DFT results

Calculations on Ca$_{2}$Au$_{4}$GaGe$_{3}$ (calcium gold gallium germanide) (space group P-4m2) (uniaxially strained by +0.5% along [001]) with r2SCAN yield a unit cell dimension a of 4.311 Å, a cell parameter along the c axis of 10.96 Å, a mass density of 9.417 g/cm^3, a nearest-neighbor distance averaged over all atoms of 2.699 Å, a minimum distance from Ca to its nearest neighbors of 3.264 Å and a first-shell Ca bond distance (max.) of 3.557 Å. With HSE06, we obtain for BaZnGe$_{2}$O$_{6}$ (space group R-3) a calculated band gap E$_{g}$ of 4.61 eV. With PBEsol+SOC, we obtain for HfPdCu intermetallic (space group I4mm) an electronic density of states near the Fermi level (within about 0.2 eV) of 0.408 states/eV per atom. Calculations on PbSi$_{7}$C$_{3}$Ge$_{5}$ (space group R3m) with r²SCAN+SOC yield an electronic density of states near the Fermi level (within about 0.4 eV) of 0.086 states/eV per atom. Calculations on C$_{4}$H$_{3}$IN$_{2}$ (space group Pnma) with PBEsol+D3(BJ) yield an orientationally averaged effective hole mass (harmonic average) of 1.861 m0. With r²SCAN-L, we obtain for Y$_{4}$ZrN$_{5}$ (yttrium zirconium nitride) (space group I4/m) a cell volume per atom of 13.9 Å^3/atom. With r2SCAN, we obtain for D019 MoCo$_{3}$ ((0001)-plane biaxial strain: -0.5%) an electronic density of states near the Fermi level (within about 0.2 eV) of 0.662 states/eV per atom, a spin polarization near E$_{F}$ of 17.18 % and a max. atomic spin moment m$_{s}$ of 0.831 μ_B. With PBEsol+D3(BJ), we obtain for LuAgS$_{2}$ (lutetium silver sulfide) (space group I4$_{1}$md) an electron band mass of 0.23 m0. Calculations on YAu$_{4}$Li$_{2}$ intermetallic (space group I4/mmm) with r2SCAN yield a mass density of 11.59 g/cm^3, a nearest-neighbor distance averaged over all atoms of 2.758 Å, a unit cell dimension a of 6.985 Å, a cell parameter along the c axis of 5.230 Å and a mean bond length between the Li site and its 10 nearest neighbours of 2.791 Å. With CHGNet 0.3.0 (machine-learned potential), we obtain for Mg3ZnN2O (space group P4/mmm) a lowest zone-centre optic mode frequency (negative when imaginary) of 106.5 1/cm. Calculations on Na2LiCa6N3S3 (space group C2/m) with r2SCAN yield a cell volume per atom of 19.2 Å^3/atom. Calculations on IrSn$_{4}$ intermetallic (space group Ccce) ((010)-plane biaxial strain: -3.6%) with r2SCAN yield an E$_{strained}$ − E$_{unstrained}$ of 33.20 meV atom⁻¹ and a direction-averaged in-plane stress σ$_{ip}$ (positive for tension) of -7.016 GPa. Calculations on Zr$_{2}$Ti$_{3}$Si$_{4}$ (zirconium titanium silicide) (space group P2$_{1}$/c) with PBEsol yield an enthalpy of formation of -1.00 eV/atom. Calculations on CrTi2HfN4 (space group R3m) (at 6 GPa) with PBEsol yield a volume strain ε$_{V}$ of -2.003 %. Calculations on Y6Ir3CoNi2Zn3 (space group Imm2) (-0.75% uniaxial strain along [001]) with r2SCAN yield an electronic density of states near the Fermi level (within about 0.4 eV) of 0.617 states/eV per atom. With PBEsol, we obtain for PtPd5 (space group P-62m) a mass density of 13.73 g/cm^3, a nearest-neighbor distance averaged over all atoms of 2.712 Å, a unit cell dimension a of 4.712 Å, a cell parameter along the c axis of 4.574 Å and a mean bond length between the Pd site and its 12 nearest neighbours of 2.748 Å. Calculations on BaLa2O2 (space group I4/mmm) (+1% biaxial strain in the (110) plane) with AM05 (remark: doubtful: it relaxed to a cell whose proportions differ from the given one's by over 8%) yield a cell volume per atom of 32.3 Å^3/atom. Calculations on CaCuAs (calcium copper arsenide) (space group P-6m2) with PBEsol yield a cell volume per atom of 19.7 Å^3/atom. Calculations on CoFe6Ni7 (space group P4/mmm) with PET-OMat-S (machine-learned potential) yield a lowest zone-centre optic mode frequency (negative when imaginary) of 49.38 1/cm. With PBEsol, we obtain for Sc$_{3}$Cu intermetallic (space group Pm-3m) an enthalpy of formation of 0.04 eV/atom. Calculations on Ta4CrMn3 (space group P4/mmm) with vdW-DF-C09 yield an electronic density of states near the Fermi level (within about 0.2 eV) of 0.641 states/eV per atom and a max. atomic spin moment m$_{s}$ of 0.001 μ_B. With HSE03, we obtain for ZrSb (space group P213) a cell volume per atom of 22.5 Å^3/atom. Calculations on TiSnO$_{4}$ (titanium tin oxide) (space group I-4m2) with SG4 yield a cell volume per atom of 12.7 Å^3/atom. Calculations on V$_{4}$CrMn intermetallic (space group P4/mmm) ((100)-plane biaxial strain: -1.2%) with r2SCAN yield a cell volume per atom of 12.2 Å^3/atom.